crystal	space group	system	functional	remark	base-10 logarithm of the diffusivity D (m²/s) at 100 °C	base-10 logarithm of the diffusivity D (m²/s) at 400 °C	base-10 logarithm of the diffusivity D (m²/s) at 800 °C	Arrhenius activation energy E_a of diffusion at 400 °C [eV]	log₁₀[D₀/(m² s⁻¹)] at 400 °C
TiSi2	Cmcm	B_i migration, path through substitutional B formed by Si kick-out, along the minimum-D direction [010]	r2SCAN+rVV10 + harmonic transition-state theory on rescaled r2SCAN geometries and vibrations	not checked against measurements; one hop wasn't confirmed by a DFT saddle, so a barrier may be higher; most of the impurity would be trapped at vacancies, so a measured diffusivity would be lower; reaching this path from the most stable site may cost more	-27.6	-17.6	-12.9	1.66	-5.1
TaSi2	P6_222	H_i migration, (001) in-plane diffusion, the slowest direction, tunnelling not included	PBEsol + harmonic transition-state theory on rescaled r2SCAN geometries and vibrations	not checked against measurements	-13.0	-10.1	-8.7	0.49	-6.4
TaN	P-62m	S_i migration, S on the N site with that N atom displaced, slowest direction, in the (001) plane	r2SCAN + harmonic transition-state theory	not checked against measurements; the small cell strains the interstitial, raising its energy; the small cell strains the saddle, raising its energy; one saddle of the network is mostly a move of host atoms, with an assumed prefactor; a lower path may have been missed; most of the impurity would be trapped at vacancies, so a measured diffusivity would be lower	-78.7	-46.5	-31.6	5.34	-6.5
Ni2Si	Pnma	Br_i migration, parallel to [001], the direction of highest diffusivity, at equilibrium Br replaces one Si and pushes it off its site	PBEsol + harmonic transition-state theory on rescaled r2SCAN geometries and vibrations	not checked against measurements; the whole cell distorts with the interstitial, so it may depend much on the cell's size; the small cell strains the interstitial, raising its energy; the small cell strains the saddle, raising its energy; the whole cell distorts at a saddle, so it may depend much on the cell's size; one saddle of the network is mostly a move of host atoms, with an assumed prefactor; an unconverged hop may be higher; a lower path may have been missed; most of the impurity would be trapped at vacancies, so a measured diffusivity would be lower	-18.8	-13.6	-11.2	0.86	-7.2
Ta2C	P-3m1	Cl_i migration, stable site: Cl in place of C, C pushed out, slowest path, the [001] direction	RPBE + harmonic transition-state theory on rescaled r2SCAN geometries and vibrations	not checked against measurements; the lowest interstitial has a host atom off its site, which may take a high barrier to reach; in the undisturbed crystal it would dissolve less, bind to vacancies more strongly and perhaps move faster; one saddle of the network is mostly a move of host atoms, with an assumed prefactor; one hop wasn't confirmed by a DFT saddle, so a barrier may be higher; most of the impurity would be trapped at vacancies, so a measured diffusivity would be lower; reaching this path from the most stable site may cost more	-54.6	-33.4	-23.6	3.52	-7.0
NiSi	Pnma	O_i migration, parallel to [010], where diffusion is fastest	r2SCAN+rVV10 + harmonic transition-state theory on rescaled r2SCAN geometries and vibrations	not checked against measurements	-13.4	-10.4	-9.1	0.48	-6.8
Mo2C	Pbcn	O_i migration, parallel to [001], where diffusion is fastest	RPBE + harmonic transition-state theory on rescaled r2SCAN geometries and vibrations	not checked against measurements; the lowest interstitial has a host atom off its site, which may take a high barrier to reach; in the undisturbed crystal it would dissolve less, bind to vacancies more strongly and perhaps move faster; most of the impurity would be trapped at vacancies, so a measured diffusivity would be lower; reaching this path from the most stable site may cost more	-17.3	-12.6	-10.4	0.78	-6.8